DFT results

formula, case, method, remark, result
bulk Ge (Fd-3m) containing S_Ge defects at a site fraction of 1.56% (6.8×10²⁰ cm⁻³), "periodic dopants in charge state q = 0, undoped lattice parameters from r2SCAN, w/o SOC, CB edge taken as E_c(L)", TASK on r2SCAN geometries, not checked against measurements; its carriers are neither clearly free nor bound, "shift of the lowest split CBM level upon doping -0.777 eV; Bloch spectral weight of the lowest-lying level of the split CB edge 12 %; ΔE_C on doping, 2nd-lowest sublevel of the split edge -0.091 eV; spectral weight (split conduction band edge, 2nd-lowest level) 7 %; doping-induced shift of the third-lowest sublevel of the split conduction band edge -0.043 eV; spectral weight of the third-lowest CBM-derived level 72 %"
cubic ZnS (F-43m) doped with In on 3.12% of the Zn sites (8.0×10²⁰ cm⁻³), "periodically repeated neutral dopants, lattice constants fixed at the undoped r2SCAN values, no SOC", LAK on r2SCAN geometries, not checked against measurements; the conduction band edge is ill-defined, "change in energy on doping of the lowest component of the split majority-spin conduction band edge -0.715 eV; spectral weight of the lowest-energy component of the split conduction band edge E_c for majority-spin electrons 36 %; shift ΔE of the second-lowest CBM-derived majority-spin level upon doping 0.212 eV; spectral weight of the second-lowest level into which the conduction band edge splits, majority spin 63 %"